Task: estimate the GGA-PBEsol result for an indium dopant on a zinc site in Mg₄Au₂Zn in R3̄m (1 out of 7).
Answer: N(E) within ~0.4 eV of EF 0.293 states/eV per atom

Q: What does DFT-LDA give for ZrAgIn2 in P4/mmm?
A: The N(E) within ~0.4 eV of EF is 0.404 states/eV per atom.

Task: estimate the HSE result for Sr₄Pd₈BiSb₃ in Fmm2.
Answer: N(E) within ~0.4 eV of EF 0.332 states/eV per atom

Task: estimate the HSE result for a neutral tantalum-on-aluminum antisite defect (next to 6 Al and 6 Ta) in ZrTa₃Al₂C₂ in P3m1 (supercell of 32 atoms) (remark: doubtful: the average over energy may be far from the value at the Fermi level itself, and can even change the other way).
Answer: N(E) within ~0.4 eV of EF 0.269 states/eV per atom

Q: What does r²SCAN give for MnCrIr₆ in P6̄m2?
A: The N(E) within ~0.4 eV of EF is 0.851 states/eV per atom, the degree of spin polarisation around EF is 40.75 %, the GH is 154.2 GPa, the Hill Young's modulus EH is 392.1 GPa, the largest on-site spin moment is 3.269 μB and the mixing energy relative to CrIr₃ and MnIr₃ in the P63/mmc structure is -3.057 meV/atom.

Task: estimate the HSE result for a neutral nitrogen interstitial in Au₆Zn₈Sn in R3̄ (supercell of 30 atoms).
Answer: N(E) within ~0.4 eV of EF 0.224 states/eV per atom

Q: What does optPBE-vdW give for RuAuZn₂ in P4/mmm?
A: The N(E) within ~0.4 eV of EF is 0.418 states/eV per atom.

Task: estimate the r²SCAN result for SnC in R-3m.
Answer: N(E) within ~0.4 eV of EF 0.094 states/eV per atom